At the MACE-MPA-0 (machine-learned potential) level, Lu2NiGa in P4/mmm, no. 123 (remark: without LO-TO splitting) shows a top optical phonon of 123 cm⁻¹.